First-principles data

SevenNet-l3i5 (machine-learned potential) gives a W$_{2}$Co(101) slab (No. 140) (3.7 Å thick layer) a specific surface energy of 4.49 J/m^2.

rev-vdW-DF2 predicts that a Pd$_{3}$Au$_{3}$Cu$_{2}$(100) slab (No. 71) (9.8 Å thick layer) (remark: doubtful: it includes the strain energy of another functional's geometry) has a specific surface energy of 1.72 J/m^2.

MS-B86bl gives an ordered GaP$_{0.5}$As$_{0.5}$(11-20) slab (No. 166) (9.8 Å thick layer) (remark: doubtful: it includes the strain energy of another functional's geometry) a specific surface energy of 0.66 J/m^2.

DFT-r2SCAN predicts that the (100) surface of Mg2HfGa5 (I4/mmm) (8.0 Å film) has a specific surface energy of 0.98 J/m^2.

optPBE-vdW gives a Ba$_{2}$Cu$_{3}$O$_{5}$(100) slab (No. 65) (7.9 Å thick layer) (remark: doubtful: it includes the strain energy of another functional's geometry) a specific surface energy of 0.63 J/m^2.

DFT-PBEsol gives a EuIr$_{2}$Si$_{2}$(100) slab (No. 139) (4.1 Å thick layer) a specific surface energy of 2.05 J/m^2.

DFT-HSE06 gives a KIrSe$_{2}$(11-20) slab (No. 166) (9.7 Å thick layer) (remark: doubtful: it includes the strain energy of another functional's geometry) a specific surface energy of 0.80 J/m^2.

MACE-MPA-0 (machine-learned potential) gives a NiCu$_{5}$Al$_{6}$(010) slab (No. 65) (12.3 Å thick layer) a specific surface energy of 0.93 J/m^2.

DFT-HSE06 predicts that the (010) surface of Mg4La2IrRh (Amm2) (6.2 Å film) (remark: doubtful: it includes the strain energy of another functional's geometry) has a specific surface energy of 0.96 J/m^2.

PET-OMat-S+D3(BJ) (machine-learned potential) gives the (10-10) surface of wurtzite CdSe (P63mc) (7.5 Å film) a specific surface energy of 0.40 J/m^2.

rev-vdW-DF2 predicts that a Rh$_{5}$CuAl$_{6}$(001) slab (No. 71) (6.4 Å thick layer) (remark: doubtful: it includes the strain energy of another functional's geometry) has a specific surface energy of 1.74 J/m^2.

PET-OMat-S (machine-learned potential) gives an Ag$_{2}$Sn(100) slab (No. 139) (9.1 Å thick layer) a specific surface energy of 0.60 J/m^2.

SevenNet-l3i5 (machine-learned potential) gives an ordered Cs$_{0.5}$Rb$_{0.5}$InO(010) slab (No. 8) (3.6 Å thick layer) (remark: doubtful: the cells may differ in a second way, such as a distortion that only some of them made, so their differences needn't come from the stated change) a specific surface energy of 0.14 J/m^2.

rVV10 gives a Rb$_{2}$NaIrCl$_{6}$(11-20) slab (No. 164) (14.0 Å thick layer) (remark: doubtful: it includes the strain energy of another functional's geometry) a specific surface energy of 0.24 J/m^2.

DFT-PBEsol predicts that a LaYO$_{3}$(0001) slab (No. 148) (10.2 Å thick layer) has a specific surface energy of 1.00 J/m^2.

SevenNet-0 (machine-learned potential) gives the (010) surface of HgZn3STe3 (Amm2) (12.7 Å film) a specific surface energy of 0.20 J/m^2.

r2SCAN+D3(BJ)-ATM predicts that the (010) surface of GaAl2As2Sb (Imm2) (18.5 Å film) has a specific surface energy of 0.98 J/m^2.

DFT-PBEsol gives an YAgSe$_{2}$(001) slab (No. 113) (8.6 Å thick layer) a specific surface energy of 0.42 J/m^2.

DFT-PBEsol gives a Fe$_{6}$PdNi$_{5}$(010) slab (No. 65) (5.3 Å thick layer) a specific surface energy of 2.79 J/m^2.

DFT (LDA) gives an ordered CdS$_{0.6}$Se$_{0.4}$(100) slab (No. 71) (5.8 Å thick layer) (remark: doubtful: it includes the strain energy of another functional's geometry) a specific surface energy of 0.88 J/m^2.

PBEsol+U predicts that an AgMnO$_{4}$(010) slab (No. 14) (4.2 Å thick layer) (remark: doubtful: it includes the strain energy of another functional's geometry) has a specific surface energy of 0.28 J/m^2.

DFT-PBEsol gives an YScCS(11-20) slab (No. 186) (3.5 Å thick layer) a specific surface energy of 1.26 J/m^2.

HISS gives the (110) surface of ScHfP2 (I41/amd) (3.7 Å film) (remark: doubtful: it includes the strain energy of another functional's geometry) a specific surface energy of 1.56 J/m^2.

DFT-PBEsol predicts that a Mg$_{5}$Au$_{6}$Ga(001) slab (No. 71) (6.9 Å thick layer) has a specific surface energy of 0.98 J/m^2.